Calculated properties

According to r²SCAN on HSE06 geometries, a nearest-neighbor Hf_Ga–Vac_Ga pair in beta-gallium(III) oxide (charge -1, spin 1/2, on the Ga site with 4 O at a mean 1.84 Å and the Ga site with 4 O at a mean 1.84 Å, about Cs symmetry, nucleus: O with 2 Ga at 1.98 to 1.99 Å, with the most spin) (remark: this charge is never the stable one; in a test radical the isotropic part was over 25% off the all-electron value) has an isotropic ¹⁷O hyperfine coupling a of -102 MHz and an axial ¹⁷O hyperfine coupling b (A∥ = a + 2b) of -131 MHz.

According to GGA-PBEsol, the band of the skeletal bend at CH bonded to two C and Co (the higher in wavenumber of 2 such; 2 modes per cell) at the reacting site after the step aniline → NHPh* + H* (aniline dissociates at a bond to H) on bare Co(0001) surface (slab model with a cell area of 0.8 nm²) (remark: such values missed their lab check in r2SCAN+rVV10; the product may have lower forms) has a harmonic wavenumber (intensity-weighted mean) of 572 cm-1.

According to r²SCAN on r²SCAN+rVV10 geometries, an unsupported 6-cation-layer ZrO2 (100) slab cleaved from the centrosymmetric orthorhombic Pbcn phase (Miller indices referred to a 5.0 × 5.6 × 5.2 Å cell, clean surface) (remark: not checked against measurements; the Pbcn crystal isn't quite a minimum; it may have no barrier to the lower form; only metastable) has a magnitude of the difference between its faces' vacuum levels of 0.00 eV.

At the r²SCAN level, a nearest-neighbor N_O–H_i pair in argutite (germania) (charge 0, Cs symmetry, local vibrational mode: the 2nd highest of 3, a bend or wag of H across its bond to N) shows a harmonic wavenumber of 1352 cm-1, a harmonic wavenumber (D in place of the defect's H) of 991 cm-1 and a harmonic wavenumber (¹⁵N in place of ¹⁴N at the defect's N) of 1350 cm-1.

According to r²SCAN+rVV10, the band of the wag of CH2 bonded to two C (mixed with the twist of CH2 bonded to C and N; rock of CH2 bonded to C and N; the lower in wavenumber of 2 such; one mode per cell) at the reacting site after the step O-H* + SiMe3(NC4H8) → O-SiMe2(NC4H8)* + CH4 on alpha-cristobalite SiO2 (101) surface carrying 4.9 × 10¹⁴ single silanols/cm² (slab model with a cell area of 1.6 nm²) (remark: the product may have lower forms) has a share of the named motion in the band of 32 %.

At the DD-RSH-CAM level, Ir_Zn in Zn4SeS3 [P-43m, no. 215] (alloy with an ordered atomic arrangement) shows a distance from the Ir atom to its nearest neighbour, S (charge +2) of 2.23 Å, a displacement of the Ir atom from the lattice site (charge +2) of 0.14 Å, a distance from the Ir atom to its nearest neighbour, S (charge +1) of 2.29 Å, a displacement of the Ir atom from the lattice site (charge +1) of 0.09 Å, a distance from the Ir atom to its nearest neighbour, S (charge 0) of 2.36 Å and a displacement of the Ir atom from the lattice site (charge 0) of 0.04 Å.

According to HSE, V_O near the amorphous-Al2O3/ZnO(11-20) interface (depth 2.3 Å in ZnO from interface 1, 4 Zn nearest neighbours) (remark: one site in one model; a metastable level; this method missed its lab check) has a transition level above valence band of amorphous Al2O3 (+1/0) of 1.70 eV and a transition level below conduction band of amorphous Al2O3 (+1/0) of 3.73 eV.

At the ωB97M-V//r²SCAN+rVV10 level, GaMe3 adsorbed on bare Si(111), with adatoms and rest atoms (2×2) (molecular adsorption, coverage 0.65 nm⁻²) (remark: the same calculation in r2SCAN+rVV10 missed its lab check; at best metastable, as a reacted form is lower in r2SCAN+rVV10) shows an adsorption energy (negative if bound) of -1.02 eV.

According to optB86b-vdW on r²SCAN geometries, Bi_Si in cobalt disilicide (CoSi2) [Fm-3m, no. 225] (element-rich limits at μ_i = μ_i(pure element) or where a vacancy formation energy reaches zero, other compounds neglected) (remark: not checked against measurements) has a solution energy (Co-rich, Bi from bulk Bi) of 2.52 eV and a solution energy (Si-rich, Bi from bulk Bi) of 3.20 eV.

According to HSE06 on r²SCAN geometries, an In atom (bonded to 5 O; 3.68 Å from the defect) at interstitial H (charge +1; as a hydroxyl; nearest metals Zn at 2.4 Å, In at 2.6 Å, In at 2.7 Å, In at 2.8 Å and Zn at 2.8 Å) in amorphous In-Zn mixed oxide with a molar In-to-Zn ratio of 5:1 (remark: such values missed their lab check, which had only other elements; a learned potential made the glass) has a quadrupole coupling C_Q of ¹¹⁵In of 223 MHz.

According to LAK on r²SCAN geometries, an O atom (bonded to 1 In and 2 Ga; 1.99 Å from the defect) at interstitial H (charge +1; as a hydroxyl; nearest metals In at 2.6 Å, In at 2.8 Å, In at 2.8 Å, Ga at 3.3 Å and In at 3.6 Å) in amorphous In-Ga oxide (In:Ga = 2:1) (remark: such values missed their lab check; a learned potential made the glass) has a quadrupole coupling C_Q of ¹⁷O of 2.57 MHz.

According to G0W0@ωB97X-D3(BJ)//ωB97X-D3(BJ), gaseous Fe(iPr-amd)2 (name: bis(N,N'-diisopropylacetamidinato)iron) (remark: not checked against measurements) has a binding energy of occupied level 31 (counted from the highest, with levels of like energy grouped) of 13.8 eV, a binding energy of occupied level 32 (counted from the highest, with levels of like energy grouped) of 14.0 eV, a binding energy of occupied level 33 (counted from the highest, with levels of like energy grouped) of 14.4 eV, a binding energy of occupied level 34 (counted from the highest, with levels of like energy grouped) of 14.4 eV, a binding energy of occupied level 35 (counted from the highest, with levels of like energy grouped) of 14.9 eV and a binding energy of occupied level 36 (counted from the highest, with levels of like energy grouped) of 15.1 eV.

According to r²SCAN, O interstitial close to the Si(110)/SiO2 interface (9.3 Å into the Si from interface 1, bonded to 2 Si at charge 0) (remark: one site in one model; shallow levels aren't counted) has a stable charge across the gap of Si of 0.00 e.

According to r²SCAN ΔSCF on r²SCAN+rVV10 geometries, a C atom (bonded to 2 H and 2 C, and to W of the surface) of intact adsorbed butanal on pristine W(110) (coverage = 0.88/nm2) (remark: not checked against measurements) has a core-level C 1s binding-energy shift (relative to C bonded to 2 H and 2 C in gaseous butanal, 1.50 and 1.52 Å from its heavy neighbours, after adding the adsorbate-free surface's work function) of -1.08 eV, an initial-state part of the C 1s shift (relative to C bonded to 2 H and 2 C in gaseous butanal, 1.50 and 1.52 Å from its heavy neighbours, after adding the adsorbate-free surface's work function) of 1.75 eV and a final-state (screening) part of the C 1s shift (relative to C bonded to 2 H and 2 C in gaseous butanal, 1.50 and 1.52 Å from its heavy neighbours, after adding the adsorbate-free surface's work function) of -2.83 eV.

According to HSE06+D3(BJ), an O vacancy near the a-Al2O3/monolayer-WSe2 interface (molecular O2 reference state, Fermi level at E_v of the WSe2 monolayer, site bonded to 3 Al lying 2.5 Å into amorphous Al2O3 from interface 2) (remark: one site in one model; not checked against measurements) has a formation energy (charge +1) of 6.28 eV and a formation energy (charge 0) of 6.21 eV.

At the RPBE at r²SCAN's lattice level, a nearest-neighbor Ti_Hf–H_i pair in hafnium orthosilicate (HfSiO4) [I41/amd, no. 141] (charge 0, C1 symmetry, local vibrational mode: the 2nd highest of 3, in a phonon gap) (remark: its lab check passed, but had no case like this) shows a harmonic wavenumber of 791 cm-1.

At the rev-vdW-DF2 level, the reaction Al(CH3)2Cl* + ZrBr4* → Al(CH3)2BrCl* + ZrBr3* on Al-terminated D023-ZrAl3(110) (remark: this method missed its lab check; the saddle is only one stage's, and another may be higher; a much lower path may exist; DFT didn't follow the whole path) shows an activation barrier from the separately adsorbed reactants of 1.79 eV.

At the PBEsol on r²SCAN geometries level, Hf solute in osmium (Os) [P63/mmc, no. 194] (remark: the same calculation in r2SCAN missed its lab check on differences between solutes) shows an equilibrium activation energy of diffusion by vacancies, from its most stable site of 6.28 eV.

According to HSE, Vac_O in zirconium orthosilicate (ZrSiO4) [I41/amd, no. 141] (M_tot = 1 μ_B at q = -1, M_tot = 0 μ_B at q = -2, metastable state at q = -1) (remark: the spin is unsure; a lower electronic state was found; such values missed their lab check) has an emission width at 0 K (hole capture at charge -2) of 0.52 eV.

According to r²SCAN, Cu_i in diamond (carbon) (charge state -2, 1 unpaired electron) has a distance from Cu to C (the 4th nearest C) of 1.80 Å, a stretching force constant between Cu and C (the 4th nearest C) of 17.2 eV/Å², a distance from Cu to C (the 5th nearest C) of 2.01 Å and a stretching force constant between Cu and C (the 5th nearest C) of 4.6 eV/Å².

At the r²SCAN with a full core hole level, an O atom (neighbours Ga at 1.93 Å (which has 5 O), Ga at 1.97 Å (4 O), Zn at 2.05 Å (5 O), In at 2.19 Å (5 O)) in amorphous InGaZnO4 of low density (5.24 g/cm³) (defect-free, quenched sample 1, 1 eV broadening, energy scale calibrated to ZnO's measured peak) (remark: such values missed their lab check; a learned potential made the glass) shows an onset of the O K-edge absorption (where the cross-section reaches 0.25 Mb) of 532.43 eV, a centroid of the O K-edge absorption (over 528 to 548 eV) of 538.90 eV, a peak energy of the O K-edge absorption (1st of 2 peaks) of 534.0 eV and a peak energy of the O K-edge absorption (2nd of 2 peaks) of 539.8 eV.

At the LAK with a full core hole on r²SCAN geometries level, an O atom (neighbours Ga at 1.84 Å (which has 4 O), Ga at 1.87 Å (4 O), Zn at 1.95 Å (4 O)) in amorphous Ga-Zn mixed oxide with a molar Ga-to-Zn ratio of 1:1 (pristine structure from quench run 2, 1 eV line broadening, absolute energy scale set by the measured peak of ZnO) (remark: not checked against measurements; a learned potential made the glass) shows a peak cross-section of the O K-edge absorption (1st of 2 peaks) of 1.22 Mb and a peak cross-section of the O K-edge absorption (2nd of 2 peaks) of 0.90 Mb.

At the r²SCAN-D4/SMD//B3LYP-D4 level, water attack on B(OH)2–OSi(OH)3 with B–O bond rupture in the aqueous phase (molecular model of borosilicate glass) (associative mechanism, in pure water, 2 extra water molecules treated explicitly) (remark: this method missed its lab check; in ωB97M-V/SMD it lies below a neighboring minimum, so is no barrier from that side) shows a Gibbs energy of the third transition state relative to the separated reactants (H transfer, 25 °C) of 48.1 kJ/mol and a Gibbs energy of the fourth transition state relative to the separated reactants (B-O breaks and H transfer, 25 °C) of 49.7 kJ/mol.

According to DD-r²SCAN, Rh on Mg's site in MgO [Fm-3m] (net spin 0 μB at charge +1 and 1 μB at charge 0) (remark: such values missed their lab check) has an emission width at 0 K (electron capture at charge +1) of 0.81 eV and an emission width at 0 K (hole capture at charge 0) of 0.78 eV.

According to G₀W₀@r²SCAN + r²SCAN+rVV10 relaxation energies, Pt_Pb in B1 lead(II) selenide (remark: spin-orbit coupling matters here, and is left out; less sure for a partly filled d or f shell; a charge may not be stable; a lower state may be missing; not converged with the cell's size; not checked against measurements) has a transition level above valence band (+2/0) of 0.24 eV.

At the r²SCAN level, Al diffusing by the vacancy mechanism in titanium monosilicide (TiSi) [Pnma, no. 62] (Si-site substitution plus Si vacancy, b < c < a cell convention) (remark: not checked against measurements) shows a solute-vacancy binding energy (positive if they attract) of -0.02 eV.

According to harmonic transition-state theory on rev-vdW-DF2, AlH(CH3)2_ads + CuI_ads → AlH(CH3)2I_ads + Cu_ads on mixed Al/Cu-terminated η2-CuAl(001) (b < c < a) (remark: this method missed its lab check on barriers) has a log10 of the forward rate constant in s⁻¹ (200 °C, per site at unit coverages) of 2.0, a log10 of the forward rate constant in s⁻¹ (300 °C, per site at unit coverages) of 4.0, a log10 of the forward rate constant in s⁻¹ (400 °C, per site at unit coverages) of 5.4 and a log10 of the backward rate constant in s⁻¹ (300 °C, per site at unit coverages) of 7.8.

At the r²SCAN+rVV10 + harmonic transition-state theory on rescaled r²SCAN geometries and vibrations level, Br migration by the interstitial mechanism in Al [Fm-3m] (remark: not checked against measurements; the small cell strains the interstitial, raising its energy; the small cell strains the saddle, raising its energy; the barrier differs much at the rougher settings that chose the path; most of the impurity would be trapped at vacancies, so a measured diffusivity would be lower) shows a log10 of the diffusivity in m²/s (100 °C) of -11.2, a log10 of the diffusivity in m²/s (400 °C) of -9.0, a log10 of the diffusivity in m²/s (800 °C) of -8.0, an activation energy of diffusion (Arrhenius slope at 400 °C) of 0.37 eV and a log10 of the diffusion prefactor D0 in m²/s (400 °C) of -6.2.

According to r²SCAN, an O atom (bonded to 3 In and 1 Ga at 2.02 to 2.58 Å) in non-crystalline In–Ga–Zn oxide with [In]:[Ga]:[Zn] = 3:1:1 (pristine structure from quench run 8) (remark: such values missed their lab check; a learned potential made the glass) has a quadrupole coupling C_Q of ¹⁷O of 4.02 MHz and a field-gradient asymmetry η of 0.50.

According to r²SCAN, a Zn atom (bonded to 4 O; 2.44 Å from the defect) at interstitial H (charge +1; as a hydroxyl; nearest metals Zn at 2.4 Å, Ga at 2.6 Å, Zn at 2.6 Å, Zn at 2.7 Å and In at 2.8 Å) in amorphous In-Ga-Zn oxide (In:Ga:Zn = 5:1:6) (remark: such values missed their lab check; a learned potential made the glass; the sign means little, as η is near 1) has a quadrupole coupling C_Q of ⁶⁷Zn of -11.9 MHz and a field-gradient asymmetry η of 0.92.

At the PBEsol ΔSCF on HSE06 geometries level, an Al atom (bonded to 4 O at 1.76 to 1.88 Å and 1 N at 1.98 Å; bonded to the added N; 3.2 Å into the amorphous Al2O3 from the interface) at an O vacancy with added N (charge +5; 5.0 Å into the amorphous Al2O3 from the interface) in a stack of amorphous Al2O3/amorphous InGa3Zn2O8 heterostructure (remark: atoms' shifts narrowly missed their lab check; one small model of the interface; includes a wider rearrangement of the stack; atoms move off their sites; the frozen core made Al's shifts 12% off in test molecules) shows a core-level Al 2p binding-energy shift (relative to the mean line inside the amorphous Al2O3 without the defect) of 1.20 eV, an initial-state part of the Al 2p shift (relative to the mean line inside the amorphous Al2O3 without the defect) of 1.30 eV and a final-state (screening) part of the Al 2p shift (relative to the mean line inside the amorphous Al2O3 without the defect) of -0.10 eV.

According to GGA-PBEsol, a single O adatom on the Ir(110) surface has a distance to the nearest Ir atom (at its lowest site) of 1.90 Å, a height above the clean surface's outermost atom (at its lowest site) of 1.36 Å, a Bader charge (at its lowest site) of -0.74 e and a magnitude of its Hirshfeld spin moment (at its lowest site) of 0.00 μB.